First-principles data

According to r2SCAN+rVV10, W(CO)6 adsorbed on bare β-Ga2O3(010) (coverage 0.73 per nm², intact) (remark: the surface is metastable, as it has a lower form) has a deformation energy of the surface of 1.87 eV, a deformation energy of the adsorbate of 1.99 eV, an interaction term of the adsorption energy, with adsorbate and surface in their deformed geometries of -5.59 eV and a ΔEc,nl on adsorption (nonlocal dispersion term) of -0.65 eV. According to harmonic transition-state theory on RPBE//rev-vdW-DF2, the reaction Ti(CH3CH(CH3)O)3* → Ti(CH3CH(CH3)O)2* + CH3CH(CH3)O* on Si-terminated C54-TiSi2(111) (remark: no saddle was found on the path) has a lg(k_fwd/s⁻¹) at 200 °C of -1.7, a lg(k_fwd/s⁻¹) at 300 °C of 0.7, a lg(k_fwd/s⁻¹) at 400 °C of 2.5 and a 300 °C reverse rate constant per site at unit coverages, log10(k/s⁻¹) of 7.0. According to rev-vdW-DF2, a 4-layer stack of InSe in AbbA BccB AbbA BccB stacking (stacking listed bottom to top, anions in uppercase, under an out-of-plane electric field D/ε0, positive pointing up, fixed atomic positions, step = top minus bottom vacuum potential, excluding the drop of the applied field itself) (remark: not checked against measurements) has an electrostatic potential jump at a displacement field of -2 V/nm of -6021.0 mV, an electrostatic potential jump at a displacement field of -1 V/nm of -3009.8 mV, an electrostatic potential jump at a displacement field of -0.4 V/nm of -1208.8 mV, an electrostatic potential jump at a displacement field of 0 V/nm of -7.7 mV, an electrostatic potential jump at a displacement field of 0.4 V/nm of 1193.4 mV and an electrostatic potential jump at a displacement field of 1 V/nm of 2995.8 mV. At the PBEsol + Boltzmann transport with a constant relaxation time level, TaNi2Te2 (space group Pnma) (r2SCAN structure, axes b < a < c) (remark: the same calculation in r2SCAN missed its lab check on Hall coefficients for a constant mean free path; without dispersion, so weakly bound layers or chains may lie too far apart; the mean Hall coefficient's sign depends on the scattering that is assumed; so anisotropic that a polycrystal's value can lie far from the mean; numerically unsure, as it hardly conducts in one direction) shows an ordinary low-field Hall coefficient RH for B ∥ a at 295 K (negative for electrons) of 2.77 ×10⁻¹⁰ m³/C, an ordinary RH (B ∥ b, B → 0, 295 K) of -4.32 ×10⁻¹⁰ m³/C, a normal Hall coefficient at 295 K in a weak magnetic field parallel to c (negative for n-type conduction) of 7.37 ×10⁻¹⁰ m³/C and an orientationally averaged weak-field ordinary Hall coefficient at 295 K of 1.94 ×10⁻¹⁰ m³/C. According to transition-state theory on rev-vdW-DF2//r2SCAN+rVV10, the reaction Zr(NMe2)4 → Zr(NMe2)3* + NMe2* (Zr(NMe2)4 = tetrakis(dimethylamido)zirconium) at a full inhibitor layer of bis(dimethylamino)dimethylsilane (bound by SiMe2(NMe2)2 + H* → SiC4H12N* + C2H7N; 2.3 per nm²) on hydroxylated ZrO2(-111) in the monoclinic phase, with 4.5 bridging OH/nm² (10 Pa gas pressure, 1.33 nm² cell) (remark: not checked against measurements; from a constrained structure, not a true saddle; the final products' energy is unknown; the reference layer relaxed to a lower form; with estimated vibrations) has a lg(r_net / s⁻¹) per site, competing pathways excluded, T = 150 °C of -70.4, a lg(r_net / s⁻¹) per site, competing pathways excluded, T = 250 °C of -58.5 and a lg(r_net / s⁻¹) per site, competing pathways excluded, T = 350 °C of -50.4. According to ωB97M-V/SMD//B3LYP-D4, the third transition state in the aqueous cleavage of the Si-N bond of Si(NH2)3-NHSiF3 (a cluster model of silicon nitride) by HF with H3O⁺ (3 further explicit waters, etchant at 1 mol/L, its parts already together, associative path; at this point: H transfer) has a bond order (Wiberg) of the Si–N linkage to the departing fragment of 0.74, an IAO partial charge of the central Si of 1.77 e and an IAO partial charge of the leaving nitrogen atom of -1.21 e. At the rev-vdW-DF2 level, SiClCH3 adsorbed on Mo(110) (remark: some starts fell apart, so it may be short-lived) shows a d_min(C–Mo), adsorbate C to surface Mo of 2.68 Å, a d_min(Si–Mo), adsorbate Si to surface Mo of 2.47 Å, a longest C-H bond length in the adsorbate of 1.13 Å, a d_C–Si of the adsorbed species of 1.92 Å and a d_Si–Cl of the adsorbed species of 2.11 Å. According to r2SCAN+rVV10, a free-standing rutile (P42/mnm) TiO2(001) slab with 9 cation layers (clean surface) (remark: this method missed its lab check) has an interlayer relaxation between cation layers 1 and 2 relative to the bulk (numbered from the surface, averaged over both faces) of -39.0 %, an interlayer relaxation between cation layers 2 and 3 relative to the bulk (numbered from the surface, averaged over both faces) of 29.9 %, an interlayer relaxation between cation layers 3 and 4 relative to the bulk (numbered from the surface, averaged over both faces) of -13.9 % and an interlayer relaxation between cation layers 4 and 5 relative to the bulk (numbered from the surface, averaged over both faces) of 5.8 %. According to r2SCAN+rVV10, single Ta atom on free-standing ML 1T-PtS2 with a top-bottom S vacancy pair at the shortest possible separation (transition state for permeation through the layer) has an atom-to-midplane distance of the sheet of 0.37 Å, a net Bader charge of Ta of 1.84 e, a Hirshfeld spin population of Ta, N↑ − N↓ of 0.16 Bohr magnetons, a total magnetization of 1 Bohr magnetons, a nearest-neighbour Ta–S distance of 2.36 Å and a nearest-neighbour Ta–Pt distance of 2.37 Å. According to r²SCAN, an O atom (bonded to 1 Ga and 3 Zn; 2.96 Å from the defect) at an O vacancy holding one H (charge -1; as H on metal; the missing O was bonded to 1 In and 3 Zn; nearest metals Ga at 1.5 Å, In at 1.8 Å, Zn at 2.5 Å, Zn at 2.6 Å and Zn at 3.3 Å) in amorphous In-Ga-Zn-O (In:Ga:Zn = 1:1:4) (remark: such values missed their lab check; a learned potential made the glass; metals trap two of the electrons, and in HSE06 such forms are almost never as stable as charge +1; the sign means little, as η is near 1) has a ¹⁷O quadrupole coupling constant (C_Q) of -3.02 MHz and an EFG asymmetry parameter η of 0.99. At the optB88-vdW//rev-vdW-DF2 level, hydrogen loss from adsorbed CNH2 (CNH2* → CNH* + H*) on the Ni/Si-terminated NiSi(010) slab with bulk axes b < a < c (remark: not checked against measurements) shows a ΔE_rxn (species adsorbed separately) of 0.10 eV. At the transition-state theory on HSE06-D3(BJ)//r2SCAN+rVV10 level, the reaction Si2H6(g) → SiH3* + SiH3* (dissociative adsorption; the two halves go to facing atoms of two dimer rows) at whichever two nearby dimer atoms give the lowest path (bare Si and bare Si) on clean Si(001)-(2×1) surface, εxx = εyy = −3.0% (A = 2.22 nm² per surface cell) (remark: r2SCAN+rVV10 missed its lab check on barriers; a state with two lone dangling bonds may have a lower, spin-polarized form) shows a log10 of the number of barrier crossings per second per free site from the gas at 1 Torr, 400 °C of 4.1, a log10 of the number of barrier crossings per second per free site from the gas at 1 Torr, 600 °C of 3.6, a log10 of the number of barrier crossings per second per free site from the gas at 1 Torr, 800 °C of 3.4, a log10 of the number of barrier crossings per second per free site from the gas at 1 Torr, 1000 °C of 3.2, a log10 of the rate constant in s⁻¹ from the adsorbed state at 400 °C of 8.8 and a log10 of the rate constant in s⁻¹ from the adsorbed state at 600 °C of 9.6. At the PBEsol at r2SCAN's lattice level, N at an interstitial site in bixbyite In2O3 (charge +1, C1 symmetry, local vibrational mode: the only one, mainly a stretch of O-N) (remark: its lab check passed, but had no case like this) shows a wave number within the harmonic approximation of 1422 cm⁻¹. At the r2SCAN-D4//ωB97X-D3(BJ) level, the reaction BOF2(g) + e⁻ → BOF⁺(g) + F(g) + 2e⁻ (remark: not checked against measurements) shows a thermodynamic threshold energy at 0 K of 16.20 eV. At the HSE06 level, O-site vacancy in amorphous quaternary In–Ga–Zn–O, In:Ga:Zn = 2:3:1 (174-atom model no. 5, EF = E_CBM, chemical potential from ½O2) (remark: a learned potential made the glass; not checked against measurements) shows a formation plus migration energy for long-range diffusion, from the lowest-energy site, charge state +2 of 3.58 eV. According to r²SCAN, an O atom (bonded to 2 Ga and 1 Zn; 3.07 Å from the defect) at interstitial H (charge -1; as a hydroxyl; nearest metals Ga at 2.4 Å, Ga at 2.5 Å, Zn at 2.5 Å, Zn at 3.2 Å and In at 3.4 Å) in InGaZnO4 in a low-density amorphous state at 4.75 g/cm³ (remark: not checked against measurements; a learned potential made the glass; metals trap two of the electrons, and in HSE06 such forms are almost never as stable as charge +1; includes a lasting rearrangement of the glass; without the cell's charged background, about 0.2 eV higher per unit of positive charge; with the core hole its sign may differ) has an initial-state oxygen 1s core-electron binding energy minus its mean value in the film without defects of 0.34 eV and an O 1s binding energy shift without final-state effects, relative to the same atom in the absence of the defect of 0.14 eV.